According to r2SCAN meta-GGA, Ba2ScNbO6 (No. 123) has a net magnetic moment of 0.00 μB/atom.
According to GGA-PBE, La2Cu2Ag (No. 139) has a net magnetic moment of 0.00 μB/atom.
According to r2SCAN meta-GGA, hexagonal LiCdBO3 has a net magnetic moment of 0.00 μB/atom.
At the r2SCAN meta-GGA level, antiperovskite Fe3SnC (No. 221) shows a net magnetic moment of 0.00 μB/atom.
At the r2SCAN meta-GGA level, LiGdCu2As2 (No. 164) (remark: the magnetic order is undecided) shows a net magnetic moment of 1.17 μB/atom.
At the r2SCAN meta-GGA level, CsPd5Pb3 (P4/mmm) shows a net magnetic moment of 0.00 μB/atom.
According to r2SCAN meta-GGA, Sr2MnIrGe2 (No. 115) has a net magnetic moment of 0.50 μB/atom.
According to r2SCAN meta-GGA, K2ZnGe2O6 (No. 20) has a net magnetic moment of 0.00 μB/atom.
According to r2SCAN meta-GGA, SrBr2 (P-3m1) has a net magnetic moment of 0.00 μB/atom.
According to r2SCAN+rVV10, PdHf2S6 (No. 164) has a net magnetic moment of 0.00 μB/atom.
At the r2SCAN meta-GGA level, TiNbPt8 (No. 164) shows a net magnetic moment of 0.00 μB/atom.
At the HSE06 hybrid DFT level, LiPbP3O9 (No. 2) shows a net magnetic moment of 0.00 μB/atom.
According to GGA-PBE, Li2WO4 (No. 227) has a net magnetic moment of 0.00 μB/atom.
Experimentally, Mn2Sb (P4/nmm) has a saturation moment per atom of 0.627 μB (tetragonal). According to r2SCAN meta-GGA, tetragonal Mn2Sb (No. 129) (remark: the magnetic order is undecided) has a net magnetic moment of 0.29 μB/atom.
According to r2SCAN+rVV10, K2ZnI4 (No. 11) has a net magnetic moment of 0.00 μB/atom.
According to r2SCAN meta-GGA, Pd9B (No. 148) (remark: the magnetic order is undecided) has a net magnetic moment of 0.07 μB/atom.
According to r2SCAN+rVV10, cubic Na3SbSe4 has a net magnetic moment of 0.00 μB/atom.
According to r2SCAN meta-GGA, K4ZnO3 (No. 9) has a net magnetic moment of 0.00 μB/atom.
At the r2SCAN meta-GGA level, Rh3SbTe3 (No. 8) shows a net magnetic moment of 0.00 μB/atom.
At the r2SCAN+rVV10 level, Ca2PCl (No. 15) shows a net magnetic moment of 0.00 μB/atom.
At the r2SCAN meta-GGA level, calcium ferrite-type NaScTiO4 shows a net magnetic moment of 0.00 μB/atom.
According to r2SCAN meta-GGA, Rh3Zn2Ge (Cmcm) has a net magnetic moment of 0.00 μB/atom.
At the r2SCAN+rVV10 level, K2PtBr4 (P4/mmm) shows a net magnetic moment of 0.00 μB/atom.
At the r2SCAN+rVV10 level, Sr2ThC6 (I4/mmm) shows a net magnetic moment of 0.00 μB/atom.
According to r2SCAN meta-GGA, Y2BrF5 (P-3) has a net magnetic moment of 0.00 μB/atom.
At the r2SCAN meta-GGA level, Pb3ZnW3O12(OH)2 (No. 166) shows a net magnetic moment of 0.00 μB/atom.
At the r2SCAN meta-GGA level, Na2Bi3Te6 (No. 166) shows a net magnetic moment of 0.00 μB/atom.
At the GGA-PBE level, LaY (No. 194) shows a net magnetic moment of 0.00 μB/atom.
According to r2SCAN meta-GGA, GdY2Zn3 (No. 123) has a net magnetic moment of 1.33 μB/atom.
At the GGA-PBE level, Sr2Pd2Al (No. 71) shows a net magnetic moment of 0.00 μB/atom.
According to r2SCAN meta-GGA, Zr2Ti5N8 (No. 2) has a net magnetic moment of 0.00 μB/atom.
At the r2SCAN meta-GGA level, ordered NiSb1.5P0.5 (No. 6) shows a net magnetic moment of 0.00 μB/atom.